Computed values

DFT (LDA) predicts that rhombohedral LaCoH₆ [R3̄m] has an ε(0) of 28.4.
DFT-r2SCAN predicts that triclinic Ba₃As₂P₄N₈O₆ [P1̄] (ε_[001] = +1.2%, uniaxial) has an ε(0) of 11.3.
DFT-PBEsol gives cubic LiHfIrGe [F4̄3m] (+1.5% shear, axes [001] and [110]) an ε(0) of 26.9.
DFT-r2SCAN gives rhombohedral Lu₂BiSbO₆ [R3] an ε(0) of 9.8.
DFT-r2SCAN gives rhombohedral ordered Mg₀.₈Zn₀.₂Se [R3̄m] an ε(0) of 27.7.
DFT-PBEsol predicts that rhombohedral ordered In₀.₂₅Al₀.₇₅N [R3m] (remark: doubtful) has an ε(0) of 9.8.
DFT-PBEsol gives rhombohedral ordered In₀.₅Al₂.₅N₂As [R3] ((0001) in-plane biaxial strain of +1.6%) an ε(0) of 13.7.
Experiment gives TiO2 (P42/mnm) a static permittivity of 173 (rutile, single crystal, along the principal crystal axis). r2SCAN+D3(BJ)-ATM gives rutile TiO₂ [P4₂/mnm] an ε(0) of 340.9.
DFT-PBEsol gives tetragonal ordered Mg₀.₅Hg₀.₅S [I4̄2d] (remark: doubtful) an ε(0) of 11.7.
DFT-r2SCAN predicts that Ga2LuAlS6 [R3] has an ε(0) of 27.8.
DFT-r2SCAN predicts that tetragonal ordered MgSn₀.₅Si₀.₅As₂ [I4̄] has an ε(0) of 11.6.
DFT-PBEsol gives rhombohedral Cs₃SbF₆ [R3] an ε(0) of 9.7.
DFT-PBEsol gives orthorhombic YScAg₂S₄ [Cmm2] (remark: doubtful) an ε(0) of 21.4.
In experiments on Al2O3 (α, R-3c), the static permittivity is 10 (ceramic). DFT-PBEsol gives Rh2O3(II)-type Al₂O₃ an ε(0) of 12.2.
DFT-r2SCAN gives cubic Ba₂AlNbO₆ [Fm3̄m] (ε_[111] = +3%, uniaxial) an ε(0) of 34.2.
DFT-PBEsol gives RbKNa2SeS [Imm2] an ε(0) of 9.6.